First-principles data

CoAl2(11-20) slab in P-3m1, #164, film thickness 6.9 Å by AM05 (remark: doubtful: it includes the strain energy of another functional's geometry) -> surface energy 1.91 J/m2
KY2AgO4(010) slab in C2/m, #12, film thickness 3.4 Å by PBEsol -> electron affinity 1.69 eV
In3GaTeSe3 in Cm, #8 by PBE+D3(BJ) -> volume 29.6 Å³/atom
scheelite-type sodium rhenate(VII) by PBEsol -> highest zone-centre vibration of the computed cell 961.4 cm⁻¹
ScGaYAlN4 in Pm by LDA -> formation energy -1.50 eV/atom
GdPt3 in Pm-3m by rev-vdW-DF2+U -> calculated band gap 0.00 eV
Ag2NiSn in Pmn2_1, #31 by PET-OMat-S (machine-learned potential) -> shear modulus (Hill average) 18.97 GPa, Young's modulus (Hill average) 53.44 GPa, Poisson's ratio (Hill average) 0.409, longitudinal speed of sound in a polycrystal 3.579 km/s, transverse speed of sound in a polycrystal 1.406 km/s, elastic Debye temperature 184.5 K
Pb2TeSe in P4/mmm, #123 by GFN1-xTB (tight binding) -> energy of mixing from PbTe and PbSe in the Fm-3m structure 39.52 meV/atom